First-principles data

PBE+D3(BJ) gives a neutral I-on-Br antisite defect in Sn$_2$BrI$_3$ in P3m1 (24-atom cell) an avg. 1NN radial relaxation around the defect (+ outward, − inward) of 0.068 Å and a maximum host-atom displacement Δr$_{max}$ of 0.111 Å. DFT (PBEsol) predicts that Fe substituting for Co (next to 9 Co and 3 Pd) in Co5Pd in R32 (1 in 20) has a D(E) averaged from about 0.4 eV below to about 0.4 eV above E$_F$ of 0.957 states/eV per atom, a DOS spin polarization near E$_F$ of -59.87 %, a total magnetic moment per cell of 35.37 μB and a largest local magnetic moment (spin contribution) of 2.562 μB. PET-OMat-S (machine-learned potential) gives W3Mo2Ge4Si6 in I4mm a modulus of rigidity (Hill average) of 137.3 GPa, a VRH-averaged elastic modulus E of 329.3 GPa, a single-crystal elastic constant C11 of 325.0 GPa, a single-crystal elastic constant C12 of 129.2 GPa, a single-crystal elastic constant C13 of 91.24 GPa and a single-crystal elastic constant C33 of 369.0 GPa. DFT-LDA predicts that As substituting for S (next to 2 Zr) in CaZrS3 in Pnma (1 in 24) (remark: doubtful: the moment doesn't fit the electron count, so bands are partly filled on this k-mesh) has a calculated E$_{gap}$ (HOMO-LUMO) of 0.000 eV. DFT (PBEsol) predicts that the (110) surface of zinc-blende HgSe in F-43m (6.6 Å film) has a γ$_{surf}$ of 0.23 J m-2. PET-MAD-S 1.6 (machine-learned potential) gives the (101) surface of rutile TiO2 in P42/mnm (5.0 Å film) a γ$_{surf}$ of 1.08 J m-2. As measured, TiO2 (rutile, P42/mnm) has a mean surface energy of 2.2 J/m² (anhydrous surface). DFT (r2SCAN) predicts that a substitutional Cl impurity at the B site in MoAlB MAB phase in Cmcm (1 in 10) has an energy of substitution of 6.56 eV. DFT (PBEsol) predicts that a (100)-oriented surface of Ta$_2$O$_5$ (tantala) in Cmmm (5.8 Å film) has an E$_{vac}$ − E$_{CBM}$ of 3.93 eV. Measurements on Ta2O5 (phase not stated) find an electron affinity of 3.3 eV. AM05 gives a two-dimensional structure of Zn$_2$PbGeO$_4$ (remark: doubtful) an E$_{vac}$ − E$_{CBM}$ of 1.90 eV. DFT (PBE) gives a (110)-oriented surface of rock-salt lanthanum monoselenide in Fm-3m (12.8 Å film) (remark: doubtful: it includes the strain energy of another functional's geometry) a γ$_{surf}$ of 0.91 J m-2. HSE06@PBE predicts that CsTlClI in P4mm has a calculated lowest direct bandgap of 3.063 eV. PET-OMat-S (machine-learned potential) predicts that TiCuAl$_3$ in P3m1 (remark: without LO-TO splitting) has a maximum zone-center phonon frequency (no LO-TO splitting) of 356 cm-1. rigid-ion Morse (force field) predicts that a (110)-oriented surface of rutile stannic oxide (16.8 Å film) has a γ$_{surf}$ of 1.92 J m-2. RPBE gives Pb$_5$SSe$_4$ in I4/mmm a calculated VBM–CBM gap of 0.33 eV. DFT (PBEsol) gives a (100)-cut slab of TiNbO$_4$ (about 10 Å thick ({110} on the underlying tetragonal axes), with S for the outermost O) a magnetic moment per atom of 0.06 μ_B/atom. PET-OMAD-S+D3(BJ) (machine-learned potential) predicts that a two-dimensional structure of ZnBi$_2$Se$_4$ in R-3m (1 layer) has an energy of cleavage of 0.69 J m-2. rVV10 gives a (0001)-cut slab of Ni$_2$In$_3$ (about 11 Å thick, with Si for the outermost In) a work function of 5.07 eV. DFT (PBE) predicts that the (11-20) surface of AlCu in R-3m (9.7 Å film) has an average nearest-neighbor distance of 2.565 Å, a film thickness (nucleus to nucleus) of 8.371 Å and a shortest interatomic distance of 2.477 Å. DFT (r2SCAN) gives Zr$_3$TiCo$_4$Sb$_4$ in P-43m a ΔH$_f$ of -0.74 eV/atom. MACE-MPA-0 (machine-learned potential) predicts that InAlO$_3$ in Cm has a B$_0$ of 89 GPa. DFT (PBE) gives a substitutional As impurity at the Te site (site 2 of 3) in WMoSeTe$_3$ in P3m1 (1 in 12) (remark: doubtful: it includes the strain energy of another functional's geometry) an energy of substitution of 0.53 eV. PBE+D3(BJ) gives a substitutional Zn impurity at the Ga site in beta-gallium(II) selenide (1 in 16) (remark: doubtful: the moment doesn't fit the electron count, so bands are partly filled on this k-mesh) a total magnetic moment per cell of 0.539 μB and a largest local magnetic moment (spin contribution) of 0.037 μB. DFT (PBE) gives a (10-10)-oriented surface of L1₁-ordered PtCu (5.5 Å film) a D(E) averaged from about 0.2 eV below to about 0.2 eV above E$_F$ of 0.824 states/eV per atom. r2SCAN+SOC predicts that a substitutional Ti impurity at the Hf site in HfZr$_3$CN$_3$ in Pmmm (1 in 4) (remark: doubtful: it includes the strain energy of another functional's geometry) has an energy of substitution of 0.46 eV. DFT (r2SCAN) gives a neutral Hf-on-Re antisite defect in HfReSi in P31m (27-atom cell) an avg. 1NN radial relaxation around the defect (+ outward, − inward) of 0.065 Å and a maximum host-atom displacement Δr$_{max}$ of 0.095 Å. r2SCAN+rVV10+SOC predicts that a (001)-oriented surface of MnP-type palladium monosilicide (18.3 Å film) has a D(E) averaged from about 0.2 eV below to about 0.2 eV above E$_F$ of 0.319 states/eV per atom. DFT (PBEsol) predicts that a (100)-oriented surface of YCo$_2$Ge$_2$ in I4/mmm (7.8 Å film) has a calculated VBM–CBM gap of 0.00 eV. DFT-LDA predicts that a neutral vacant Rb site (12-fold site) in Rb$_3$TaO$_8$ in I-42m (24-atom cell) has a calculated largest energy gap near the Fermi level of 3.328 eV and a calculated E$_{gap}$ (HOMO-LUMO) of 0.000 eV. DFT (PBEsol) predicts that a neutral Pd-on-Ni antisite defect in PdNi$_2$ in P-3m1 (27-atom cell, Ni-rich) has an energy of formation of -0.27 eV. HSE06@PBE predicts that a (010)-oriented surface of HfZrO$_4$ (HZO) in P2$_1$/m (5.4 Å film) has an E$_{vac}$ − E$_{CBM}$ of 1.99 eV. PBE+D3(BJ) gives a two-dimensional structure of Sn$_3$GeS$_8$ in P2/m (1 layer) a calculated lowest direct bandgap of 1.232 eV. LAK predicts that a neutral P-on-In antisite defect in CuPt-ordered InGaP$_2$ (28-atom cell, from the pure elements) (remark: doubtful: it includes the strain energy of another functional's geometry) has an energy of formation of 2.18 eV.